Computed values

With transition-state theory on r²SCAN+rVV10, we obtain for the etch step (*N)2(*NH)SiF + H2O(g) → (*N)(*NH)SiF(OH) + *NH (H2O breaking the Si-N back bond (to *N)) on β-Si3N4(0001) with 6.0 F and 6.0 NH per nm² (1.50 nm² cell) (remark: this method missed its lab check on barriers) a log₁₀ of the barrier-crossing rate (s⁻¹ per free site) from the gas phase at 25 °C and 1 Torr of -20.0, a log₁₀ of the barrier-crossing rate (s⁻¹ per free site) from the gas phase at 250 °C and 1 Torr of -10.8, a log₁₀ of the barrier-crossing rate (s⁻¹ per free site) from the gas phase at 600 °C and 1 Torr of -5.8, a base-10 logarithm of the first-order rate constant in s⁻¹ for reaction of the adsorbed reactant at 25 °C of -17.4, a base-10 logarithm of the first-order rate constant in s⁻¹ for reaction of the adsorbed reactant at 250 °C of -5.5 and a base-10 logarithm of the first-order rate constant in s⁻¹ for reaction of the adsorbed reactant at 600 °C of 0.8. With transition-state theory on HSE06-D3(BJ)//r²SCAN+rVV10, we obtain for the etch step (*Ge)3Ge(NH2) + HCl(g) → (*Ge)2GeCl(NH2) + *GeH (HCl breaking the Ge-Ge back bond) on Ge(111) with a full layer of H, one on each top Ge atom (1.25 nm² slab cell) (remark: r2SCAN+rVV10 missed its lab check on barriers; a higher saddle may lie on the way) a log10 r (r in s⁻¹ per free site) from the gas phase at 1 Torr, 25 °C of -20.7, a log10 r (r in s⁻¹ per free site) from the gas phase at 1 Torr, 250 °C of -10.7, a log10 r (r in s⁻¹ per free site) from the gas phase at 1 Torr, 600 °C of -5.3, a log10 of the first-order rate constant in s⁻¹ for reaction of the adsorbed reactant at 25 °C of -20.4, a log10 of the first-order rate constant in s⁻¹ for reaction of the adsorbed reactant at 250 °C of -6.0 and a log10 of the first-order rate constant in s⁻¹ for reaction of the adsorbed reactant at 600 °C of 1.7. With transition-state theory on r²SCAN+rVV10, we obtain for the reaction PH3(g) + CH3* → PH2* + CH4(g) (exchange with a surface group; the molecule's H atom bonds to the surface group's C atom, and the rest of the molecule stays on the surface) at a surface In atom on otherwise clean (110)-oriented InSb surface (H on an adjacent Sb, 1.80 nm² surface cell) (remark: not checked against measurements) a log10 r (r in s⁻¹ per free site), from the gas phase at 1 Torr and 300 °C of -2.1, a log10 r (r in s⁻¹ per free site), from the gas phase at 1 Torr and 400 °C of -1.5, a log10 r (r in s⁻¹ per free site), from the gas phase at 1 Torr and 500 °C of -1.1, a log₁₀ of the first-order rate constant for reaction from the adsorbed state, in s⁻¹, at 300 °C of 2.4, a log₁₀ of the first-order rate constant for reaction from the adsorbed state, in s⁻¹, at 400 °C of 3.7 and a log₁₀ of the first-order rate constant for reaction from the adsorbed state, in s⁻¹, at 500 °C of 4.7. Calculations on the ligand transfer F* + PCl3 → Cl* + PFCl2, which hands Cl to a top Ga atom (originally bonded to 3 F and 2 O) on fluorinated β-Ga2O3(010), with 11.6 F per nm² (1.37 nm² cell) with transition-state theory on rev-vdW-DF2//r²SCAN+rVV10 (remark: r2SCAN+rVV10 missed its lab check on barriers; the surface is metastable, as it has a lower form) yield a log10 r (r in s⁻¹ per free site) from the gas phase at 1 Torr, 150 °C of 1.8, a log10 r (r in s⁻¹ per free site) from the gas phase at 1 Torr, 250 °C of 1.7, a log10 r (r in s⁻¹ per free site) from the gas phase at 1 Torr, 350 °C of 1.6, a log10 of the first-order rate constant in s⁻¹ for reaction of the adsorbed reactant at 150 °C of 6.3, a log10 of the first-order rate constant in s⁻¹ for reaction of the adsorbed reactant at 250 °C of 7.5 and a log10 of the first-order rate constant in s⁻¹ for reaction of the adsorbed reactant at 350 °C of 8.3. Calculations on the etch step CCl4(g) → CCl3 (on 2 Ti) + Cl (on 1 Ti), where the CCl3 is held only through its Cl, with no bond from its C to the surface (CCl4 breaking its C-Cl bond) on bare TiC(100) surface (1.21 nm² slab cell) with transition-state theory on rev-vdW-DF2//r²SCAN+rVV10 (remark: not checked against measurements) yield a log10 r (r in s⁻¹ per free site) from the gas phase at 1 Torr, 250 °C of 4.3, a log10 r (r in s⁻¹ per free site) from the gas phase at 1 Torr, 600 °C of 3.7, a log10 of the first-order rate constant in s⁻¹ for reaction of the adsorbed reactant at 25 °C of 7.3, a log10 of the first-order rate constant in s⁻¹ for reaction of the adsorbed reactant at 250 °C of 9.9 and a log10 of the first-order rate constant in s⁻¹ for reaction of the adsorbed reactant at 600 °C of 11.3. With transition-state theory on RPBE//r²SCAN+rVV10, we obtain for the etch step *HfF5 + HF(g) → *HfF5-F + H (on 1 O) (HF splitting its H-F bond) on a-HfO₂ surface, F surface density 6.7 nm⁻² (at a site where one Hf atom starts bonded to F at 1.89, F at 2.06, F at 2.09, F at 2.15, F at 2.16, O at 1.96 Å, 1.19 nm² cell) (remark: not checked against measurements; one patch of a glass that a learned potential made; one site of one small amorphous model; the surface is metastable, as it has a lower form) a log10 r (r in s⁻¹ per free site) from the gas phase at 1 Torr, 25 °C of -1.4, a log10 r (r in s⁻¹ per free site) from the gas phase at 1 Torr, 250 °C of 0.1, a log10 r (r in s⁻¹ per free site) from the gas phase at 1 Torr, 600 °C of 1.0 and a log10 of the first-order rate constant in s⁻¹ for reaction of the adsorbed reactant at 25 °C of 6.7. With transition-state theory on HSE06-D3(BJ)//r²SCAN+rVV10, we obtain for the etch step *Zn + *SH + HCl(g) → *Zn-Cl + H2S(g) (HCl turning SH into H2S; once the site has reacted with 1 HCl) on zinc-blende-structure ZnS(110), clean (1.22 nm² slab cell) (remark: not checked against measurements; a barrierless path may exist; the products lie above the transition state) a log10 r (r in s⁻¹ per free site) from the gas phase at 1 Torr, 250 °C of 0.2, a log10 r (r in s⁻¹ per free site) from the gas phase at 1 Torr, 600 °C of 1.0, a log10 of the first-order rate constant in s⁻¹ for reaction of the adsorbed reactant at 25 °C of -2.3, a log10 of the first-order rate constant in s⁻¹ for reaction of the adsorbed reactant at 250 °C of 3.8 and a log10 of the first-order rate constant in s⁻¹ for reaction of the adsorbed reactant at 600 °C of 7.1. With transition-state theory on RPBE//r²SCAN+rVV10, we obtain for the etch step H2O2(g) → H2O (near the surface, with no covalent bond to it) + O (on the site's neighbour Si and a further Si), with the surface's Si-Si parted (the first reaction of H2O2 near the Ge-Si back bond of (*Ge)(*Si)(*SiH)GeH) on Si0.5Ge0.5(100)-(2×1), with one H on each dimer atom (near the site: one Si that starts bonded to Si at 2.34, Si at 2.36, Si at 2.39 and Ge at 2.40 Å, 1.22 nm² cell) (remark: r2SCAN+rVV10 missed its lab check on barriers; another bond may react more easily; one random arrangement of the alloy) a log₁₀ of the barrier-crossing rate (s⁻¹ per free site) from the gas phase at 25 °C and 1 Torr of -14.6, a log₁₀ of the barrier-crossing rate (s⁻¹ per free site) from the gas phase at 250 °C and 1 Torr of -7.4 and a log₁₀ of the barrier-crossing rate (s⁻¹ per free site) from the gas phase at 600 °C and 1 Torr of -3.4. Calculations on the etch step (*N)(*O)2SiF + H2O(g) → (*O)2SiF(OH) + *NH (H2O breaking the Si-N back bond) on a-Si₂N₂O slab carrying 1.7 NH₂, 3.4 OH and 3.4 NH per nm² of surface (reactive Si (initial bond lengths to F, O, O, N of 1.59, 1.62, 1.62, 1.70 Å), scission of the 1.70 Å bond, 1.18 nm² supercell) with transition-state theory on RPBE//r²SCAN+rVV10 (remark: r2SCAN+rVV10 missed its lab check on barriers; a lower path may exist; its edge-sharing tetrahedra may be unusually reactive; one patch of a glass that a learned potential made; one site of one small amorphous model; the path runs on past a lower adduct; the surface is metastable, as it has a lower form) yield a log₁₀ of the barrier-crossing rate (s⁻¹ per free site) from the gas phase at 250 °C and 1 Torr of -10.2, a log₁₀ of the barrier-crossing rate (s⁻¹ per free site) from the gas phase at 600 °C and 1 Torr of -5.2, a base-10 logarithm of the first-order rate constant in s⁻¹ for reaction of the adsorbed reactant at 25 °C of -14.7, a base-10 logarithm of the first-order rate constant in s⁻¹ for reaction of the adsorbed reactant at 250 °C of -3.0 and a base-10 logarithm of the first-order rate constant in s⁻¹ for reaction of the adsorbed reactant at 600 °C of 3.2. With transition-state theory on HSE06-D3(BJ)//r²SCAN+rVV10, we obtain for the etch step (*O)3Si(OH) + H2O(g) → (*O)2Si(OH)2 + *OH (H2O breaking the Si-O back bond) on α-quartz SiO2(10-10) with 7.6 vicinal silanols per nm² (1.31 nm² cell) (remark: r2SCAN+rVV10 missed its lab check on barriers) a log₁₀ of the barrier-crossing rate (s⁻¹ per free site) from the gas phase at 25 °C and 1 Torr of -23.3, a log₁₀ of the barrier-crossing rate (s⁻¹ per free site) from the gas phase at 250 °C and 1 Torr of -12.6, a log₁₀ of the barrier-crossing rate (s⁻¹ per free site) from the gas phase at 600 °C and 1 Torr of -6.7, a base-10 logarithm of the first-order rate constant in s⁻¹ for reaction of the adsorbed reactant at 25 °C of -22.2, a base-10 logarithm of the first-order rate constant in s⁻¹ for reaction of the adsorbed reactant at 250 °C of -7.4 and a base-10 logarithm of the first-order rate constant in s⁻¹ for reaction of the adsorbed reactant at 600 °C of 0.5. With transition-state theory on ωB97M-V//r²SCAN+rVV10, we obtain for the ligand transfer F* + GeCl4 → Cl* + GeFCl3, which hands Cl to a top Al atom (originally bonded to 2 O and 2 F) on surface-fluorinated α-Al₂O₃(0001), 10.2 F nm⁻² (1.37 nm² slab cell) (remark: r2SCAN+rVV10 missed its lab check on barriers; the products lie above the transition state; the starting site has a lower form) a log10 r (r in s⁻¹ per free site) from the gas phase at 1 Torr, 150 °C of -0.2, a log10 r (r in s⁻¹ per free site) from the gas phase at 1 Torr, 250 °C of 0.0, a log10 r (r in s⁻¹ per free site) from the gas phase at 1 Torr, 350 °C of 0.2, a log10 of the first-order rate constant in s⁻¹ for reaction of the adsorbed reactant at 150 °C of 6.4, a log10 of the first-order rate constant in s⁻¹ for reaction of the adsorbed reactant at 250 °C of 7.5 and a log10 of the first-order rate constant in s⁻¹ for reaction of the adsorbed reactant at 350 °C of 8.2. Calculations on the etch step (*Si)2(*SiI)SiI + HF(g) → (*Si)2SiIF + *SiHI (HF breaking the Si-Si dimer bond) on (2×1)-reconstructed Si(100) surface with each dimer atom capped by a single I (A_cell = 1.18 nm²) with transition-state theory on rev-vdW-DF2//r²SCAN+rVV10 (remark: r2SCAN+rVV10 missed its lab check on barriers; a higher saddle may lie on the way; a lower path may exist; includes the strain of a crowded layer) yield a log₁₀ of the barrier-crossing rate (s⁻¹ per free site) from the gas phase at 25 °C and 1 Torr of -29.4, a log₁₀ of the barrier-crossing rate (s⁻¹ per free site) from the gas phase at 250 °C and 1 Torr of -15.5, a log₁₀ of the barrier-crossing rate (s⁻¹ per free site) from the gas phase at 600 °C and 1 Torr of -8.0, a base-10 logarithm of the first-order rate constant in s⁻¹ for reaction of the adsorbed reactant at 25 °C of -23.8 and a base-10 logarithm of the first-order rate constant in s⁻¹ for reaction of the adsorbed reactant at 250 °C of -8.8. With transition-state theory on r²SCAN+rVV10, we obtain for the reaction O-H* + TiCl4 → O-TiCl3* + HCl (first ligand exchange) on 4H-SiC(0001) with every top-layer Si capped by one OH (A_cell = 0.98 nm²) (remark: this method missed its lab check on barriers; a higher saddle may lie on the way; on the hexagonally stacked one of this polytype's two terraces) a log10 of the barrier-crossing rate in s⁻¹ per vacant site from the gas phase at 100 °C and 1 Torr of -4.7, a log10 of the barrier-crossing rate in s⁻¹ per vacant site from the gas phase at 200 °C and 1 Torr of -3.8, a log10 of the barrier-crossing rate in s⁻¹ per vacant site from the gas phase at 300 °C and 1 Torr of -3.2, a log10 of the barrier-crossing rate in s⁻¹ per vacant site from the gas phase at 400 °C and 1 Torr of -2.7, a log10 of the first-order rate constant in s⁻¹ for barrier crossing from the adsorbed state at 100 °C of 1.5 and a log10 of the first-order rate constant in s⁻¹ for barrier crossing from the adsorbed state at 200 °C of 3.4. Calculations on the etch step *InCl + HCl(g) → *InCl-Cl + H (on 1 As), where Cl is shared with In (HCl splitting its H-Cl bond; once the site has reacted with 1 HCl) on bare (110) surface of InAs (A_cell = 1.57 nm²) with transition-state theory on RPBE//r²SCAN+rVV10 (remark: not checked against measurements; a barrierless path may exist; the molecule first splits at other atoms) yield a log₁₀ of the barrier-crossing rate (s⁻¹ per free site) from the gas phase at 600 °C and 1 Torr of 2.3, a log10 of the first-order rate constant in s⁻¹ for crossing the barrier, starting from an intermediate, at 25 °C of 2.5, a log10 of the first-order rate constant in s⁻¹ for crossing the barrier, starting from an intermediate, at 250 °C of 6.7 and a log10 of the first-order rate constant in s⁻¹ for crossing the barrier, starting from an intermediate, at 600 °C of 9.0. With transition-state theory on r²SCAN+rVV10, we obtain for the reaction SiH2Cl2(g) + H* → SiH2Cl* + HCl(g) (exchange with a surface group; the molecule's Si atom gives one of its own H atoms to the leaving group, and takes the surface's) at a surface Sn atom next to Ge on H/Ge(001)-(2×1) (in-plane supercell area 2.56 nm²) (remark: not checked against measurements) a log10 r (r in s⁻¹ per free site), from the gas phase at 1 Torr and 300 °C of -9.0, a log10 r (r in s⁻¹ per free site), from the gas phase at 1 Torr and 400 °C of -7.2, a log10 r (r in s⁻¹ per free site), from the gas phase at 1 Torr and 500 °C of -5.9, a log₁₀ of the first-order rate constant for reaction from the adsorbed state, in s⁻¹, at 300 °C of 0.0, a log₁₀ of the first-order rate constant for reaction from the adsorbed state, in s⁻¹, at 400 °C of 2.0 and a log₁₀ of the first-order rate constant for reaction from the adsorbed state, in s⁻¹, at 500 °C of 3.5. With transition-state theory on HSE06-D3(BJ)//r²SCAN+rVV10, we obtain for the reaction H2O → OH* + H* (dissociative adsorption) on 2D h-BN (one layer) (A_cell = 1.35 nm²) (remark: r2SCAN+rVV10 missed its lab check on barriers) a log10 of the barrier-crossing rate in s⁻¹ per vacant site from the gas phase at 100 °C and 1 Torr of -17.5, a log10 of the barrier-crossing rate in s⁻¹ per vacant site from the gas phase at 200 °C and 1 Torr of -13.4, a log10 of the barrier-crossing rate in s⁻¹ per vacant site from the gas phase at 300 °C and 1 Torr of -10.8 and a log10 of the barrier-crossing rate in s⁻¹ per vacant site from the gas phase at 400 °C and 1 Torr of -8.9. Calculations on the reaction NH3(g) + C2H5* → NH2* + C2H6(g) (exchange with a surface group; the molecule's H atom bonds to the surface group's C atom, and the rest of the molecule stays on the surface) at a surface Ga atom on GaN(0001) with H background coverage around the reaction site (θ_H = 0.75 ML, neighbouring Ga site occupied by H, cell area 1.05 nm²) with transition-state theory on r²SCAN+rVV10 (remark: not checked against measurements; the barrier may be largely the molecule's release from another site) yield a log10 r (r in s⁻¹ per free site), from the gas phase at 1 Torr and 700 °C of 4.2, a log10 r (r in s⁻¹ per free site), from the gas phase at 1 Torr and 900 °C of 3.9, a log10 r (r in s⁻¹ per free site), from the gas phase at 1 Torr and 1100 °C of 3.8, a log₁₀ of the first-order rate constant for reaction from the adsorbed state, in s⁻¹, at 700 °C of 5.2, a log₁₀ of the first-order rate constant for reaction from the adsorbed state, in s⁻¹, at 900 °C of 6.5 and a log₁₀ of the first-order rate constant for reaction from the adsorbed state, in s⁻¹, at 1100 °C of 7.4. Calculations on the reaction O-H* + AlMe3 → O-AlMe2* + CH4 (first ligand exchange) on AlN(10-10), with one OH on each top Al and one H on each top N (0.93 nm² cell) with transition-state theory on RPBE//r²SCAN+rVV10 (remark: r2SCAN+rVV10 missed its lab check on barriers) yield a log10 of the barrier-crossing rate in s⁻¹ per vacant site from the gas phase at 400 °C and 1 Torr of -3.3, a log10 of the first-order rate constant in s⁻¹ for barrier crossing from the adsorbed state at 100 °C of 5.6, a log10 of the first-order rate constant in s⁻¹ for barrier crossing from the adsorbed state at 200 °C of 7.1, a log10 of the first-order rate constant in s⁻¹ for barrier crossing from the adsorbed state at 300 °C of 8.1 and a log10 of the first-order rate constant in s⁻¹ for barrier crossing from the adsorbed state at 400 °C of 8.8. Calculations on the ligand transfer F* + HBr → Br* + HF, which hands Br to a top In atom (originally bonded to 3 O and 3 F) on fluorinated bixbyite In2O3(111), with 3.4 F per nm² (1.78 nm² cell) with transition-state theory on RPBE//r²SCAN+rVV10 (remark: r2SCAN+rVV10 missed its lab check on barriers; a barrierless path may exist) yield a log10 r (r in s⁻¹ per free site) from the gas phase at 1 Torr, 150 °C of -6.6, a log10 r (r in s⁻¹ per free site) from the gas phase at 1 Torr, 250 °C of -4.9 and a log10 r (r in s⁻¹ per free site) from the gas phase at 1 Torr, 350 °C of -3.7. Calculations on the etch step *Ga + *AsH2 + HCl(g) → *Ga-Cl + AsH3(g) (HCl turning AsH2 into AsH3, with its Cl going to Ga; once the site has reacted with 2 HCl) on bare (110) surface of In₀.₅Ga₀.₅As (A_cell = 1.46 nm²) with transition-state theory on r²SCAN+rVV10 (remark: not checked against measurements; a barrierless path may exist; a lower path may exist; the alloy is an ordered stand-in) yield a log₁₀ of the barrier-crossing rate (s⁻¹ per free site) from the gas phase at 25 °C and 1 Torr of 1.0, a log₁₀ of the barrier-crossing rate (s⁻¹ per free site) from the gas phase at 250 °C and 1 Torr of 1.9, a log₁₀ of the barrier-crossing rate (s⁻¹ per free site) from the gas phase at 600 °C and 1 Torr of 2.5, a base-10 logarithm of the first-order rate constant in s⁻¹ for reaction of the adsorbed reactant at 25 °C of 1.2, a base-10 logarithm of the first-order rate constant in s⁻¹ for reaction of the adsorbed reactant at 250 °C of 6.4 and a base-10 logarithm of the first-order rate constant in s⁻¹ for reaction of the adsorbed reactant at 600 °C of 9.1. With transition-state theory on r²SCAN+rVV10, we obtain for the reaction H2O → OH* + H* (dissociative adsorption) on bare m-WO₃(001) (in-plane supercell area 1.08 nm²) (remark: this method missed its lab check on barriers) a log10 r (r in s⁻¹ per free site), from the gas phase at 1 Torr and 300 °C of 1.8, a log10 r (r in s⁻¹ per free site), from the gas phase at 1 Torr and 400 °C of 1.8, a log₁₀ of the first-order rate constant for reaction from the adsorbed state, in s⁻¹, at 100 °C of -2.4, a log₁₀ of the first-order rate constant for reaction from the adsorbed state, in s⁻¹, at 200 °C of 0.7, a log₁₀ of the first-order rate constant for reaction from the adsorbed state, in s⁻¹, at 300 °C of 2.8 and a log₁₀ of the first-order rate constant for reaction from the adsorbed state, in s⁻¹, at 400 °C of 4.2. With transition-state theory on ωB97M-V//r²SCAN+rVV10, we obtain for the reaction NH3(g) + CH3* → NH2* + CH4(g) (exchange with a surface group; the molecule's H atom bonds to the surface group's C atom, and the rest of the molecule stays on the surface) at a surface Ga atom on otherwise clean GaN(10-10) containing one Al in the nearest equivalent top site not bonded to the site (H on an adjacent N, 1.32 nm² surface cell) (remark: not checked against measurements) a log10 r (r in s⁻¹ per free site), from the gas phase at 1 Torr and 700 °C of 3.4, a log10 r (r in s⁻¹ per free site), from the gas phase at 1 Torr and 900 °C of 3.2, a log10 r (r in s⁻¹ per free site), from the gas phase at 1 Torr and 1100 °C of 3.1, a log₁₀ of the first-order rate constant for reaction from the adsorbed state, in s⁻¹, at 700 °C of 5.1, a log₁₀ of the first-order rate constant for reaction from the adsorbed state, in s⁻¹, at 900 °C of 6.5 and a log₁₀ of the first-order rate constant for reaction from the adsorbed state, in s⁻¹, at 1100 °C of 7.6. With transition-state theory on HSE06-D3(BJ)//r²SCAN+rVV10, we obtain for the reaction SiHCl3(g) → SiHCl2* + Cl* (dissociative adsorption; SiHCl2 goes to the P atom and Cl to the Si atom) at the two atoms of one dimer (bare Si and bare P) on otherwise H-covered Si(001)-2×1 (2.36 nm² cell) (remark: r2SCAN+rVV10 missed its lab check on barriers) a log10 r (r in s⁻¹ per free site), from the gas phase at 1 Torr and 400 °C of 0.2, a log10 r (r in s⁻¹ per free site), from the gas phase at 1 Torr and 600 °C of 0.4, a log10 r (r in s⁻¹ per free site), from the gas phase at 1 Torr and 800 °C of 0.5, a log10 r (r in s⁻¹ per free site), from the gas phase at 1 Torr and 1000 °C of 0.7, a log₁₀ of the first-order rate constant for reaction from the adsorbed state, in s⁻¹, at 400 °C of 7.6 and a log₁₀ of the first-order rate constant for reaction from the adsorbed state, in s⁻¹, at 600 °C of 8.5. Calculations on the reaction H2S(g) → SH* + H* (dissociative adsorption; SH goes to the Ga atom and H to the Sb atom) at two bonded surface atoms (bare Ga and bare Sb) on clean GaSb(110) (1.58 nm² cell) with transition-state theory on r²SCAN+rVV10 (remark: this method missed its lab check on barriers) yield a log10 r (r in s⁻¹ per free site), from the gas phase at 1 Torr and 400 °C of 0.3, a log10 r (r in s⁻¹ per free site), from the gas phase at 1 Torr and 550 °C of 0.7, a log10 r (r in s⁻¹ per free site), from the gas phase at 1 Torr and 700 °C of 1.0, a log₁₀ of the first-order rate constant for reaction from the adsorbed state, in s⁻¹, at 400 °C of 5.5, a log₁₀ of the first-order rate constant for reaction from the adsorbed state, in s⁻¹, at 550 °C of 6.9 and a log₁₀ of the first-order rate constant for reaction from the adsorbed state, in s⁻¹, at 700 °C of 7.8. Calculations on the reaction GaCl(g) + H* → GaHCl* (insertion in a surface bond) at a surface In atom on H-covered InN(0001) (H on three top atoms in four, 1.30 nm² cell) with transition-state theory on RPBE//r²SCAN+rVV10 (remark: not checked against measurements) yield a log10 r (r in s⁻¹ per free site), from the gas phase at 1 Torr and 550 °C of -0.1, a log10 r (r in s⁻¹ per free site), from the gas phase at 1 Torr and 700 °C of 0.2, a log₁₀ of the first-order rate constant for reaction from the adsorbed state, in s⁻¹, at 400 °C of 3.9, a log₁₀ of the first-order rate constant for reaction from the adsorbed state, in s⁻¹, at 550 °C of 5.5 and a log₁₀ of the first-order rate constant for reaction from the adsorbed state, in s⁻¹, at 700 °C of 6.6. With transition-state theory on HSE06-D3(BJ)//r²SCAN+rVV10, we obtain for the reaction H(g) + F* → HF(g) (abstraction by a radical) at a surface C atom on otherwise H-passivated C(110) diamond surface (H on an adjacent C, 1.07 nm² surface cell) (remark: r2SCAN+rVV10 missed its lab check on barriers) a log10 r (r in s⁻¹ per free site), from the gas phase at 1 Torr and 700 °C of 1.2, a log10 r (r in s⁻¹ per free site), from the gas phase at 1 Torr and 900 °C of 2.0 and a log10 r (r in s⁻¹ per free site), from the gas phase at 1 Torr and 1100 °C of 2.6. With transition-state theory on rev-vdW-DF2//r²SCAN+rVV10, we obtain for the ligand transfer F* + BCl3 → Cl* + BFCl2, which hands Cl to a top Ga atom (originally bonded to 5 F; already with 2 Cl in place of as many F) on fivefold site of GaF₃(01-12) (2.01 nm² slab cell) (remark: r2SCAN+rVV10 missed its lab check on barriers; a higher saddle may lie on the way; other bonds change too; the saddle covers only a later part of the step) a log10 r (r in s⁻¹ per free site) from the gas phase at 1 Torr, 150 °C of -8.7, a log10 r (r in s⁻¹ per free site) from the gas phase at 1 Torr, 250 °C of -6.9, a log10 r (r in s⁻¹ per free site) from the gas phase at 1 Torr, 350 °C of -5.6, a log10 of the first-order rate constant in s⁻¹ for reaction of the adsorbed reactant at 150 °C of -6.9, a log10 of the first-order rate constant in s⁻¹ for reaction of the adsorbed reactant at 250 °C of -3.0 and a log10 of the first-order rate constant in s⁻¹ for reaction of the adsorbed reactant at 350 °C of -0.4. With transition-state theory on RPBE//r²SCAN+rVV10, we obtain for the ligand transfer F* + SiHCl(CH3)2 → H* + SiFCl(CH3)2, which hands H to a top Al atom (originally bonded to 4 F and 2 O) on glassy AlOF (1.39 nm² slab cell) (remark: r2SCAN+rVV10 missed its lab check on barriers; a lower path may exist; one site of one small amorphous model; the barrier may be largely the molecule's release from another site; the starting site has a lower form) a log10 r (r in s⁻¹ per free site) from the gas phase at 1 Torr, 150 °C of -24.1, a log10 r (r in s⁻¹ per free site) from the gas phase at 1 Torr, 250 °C of -19.6 and a log10 r (r in s⁻¹ per free site) from the gas phase at 1 Torr, 350 °C of -16.5. With transition-state theory on RPBE//r²SCAN+rVV10, we obtain for the etch step NF3(g) → 2 F (each on 3 Ni) + NF (on 3 Ni) (NF3 breaking its N-F bond) on Ni (111) surface, no adsorbates (0.83 nm² slab cell) (remark: not checked against measurements) a log10 r (r in s⁻¹ per free site) from the gas phase at 1 Torr, 250 °C of -3.1 and a log10 r (r in s⁻¹ per free site) from the gas phase at 1 Torr, 600 °C of -0.8. Calculations on the reaction GaCl3(g) → GaCl2* + Cl* (dissociative adsorption; GaCl2 goes to the Ga atom and Cl to the As atom) at two top atoms that face each other across a trough (bare Ga and bare As) on adsorbate-free GaAs(110) (in-plane supercell area 1.35 nm²) with transition-state theory on RPBE//r²SCAN+rVV10 (remark: r2SCAN+rVV10 missed its lab check on barriers; a higher saddle may lie on the way) yield a log10 r (r in s⁻¹ per free site), from the gas phase at 1 Torr and 550 °C of -5.7, a log10 r (r in s⁻¹ per free site), from the gas phase at 1 Torr and 700 °C of -4.5, a log₁₀ of the first-order rate constant for reaction from the adsorbed state, in s⁻¹, at 400 °C of -2.0, a log₁₀ of the first-order rate constant for reaction from the adsorbed state, in s⁻¹, at 550 °C of 0.8 and a log₁₀ of the first-order rate constant for reaction from the adsorbed state, in s⁻¹, at 700 °C of 2.8. With transition-state theory on rev-vdW-DF2//r²SCAN+rVV10, we obtain for the etch step PF3(g) → F (on 2 Zr) + PF2 (on 1 O and 1 Zr), with the surface's Zr-O parted (PF3 breaking its P-F bond) on bare monoclinic ZrO2(001) (1.07 nm² cell) (remark: not checked against measurements; the surface is metastable, as it has a lower form) a log10 r (r in s⁻¹ per free site) from the gas phase at 1 Torr, 600 °C of 3.8, a log10 of the first-order rate constant in s⁻¹ for reaction of the adsorbed reactant at 25 °C of 11.0, a log10 of the first-order rate constant in s⁻¹ for reaction of the adsorbed reactant at 250 °C of 11.5 and a log10 of the first-order rate constant in s⁻¹ for reaction of the adsorbed reactant at 600 °C of 11.8.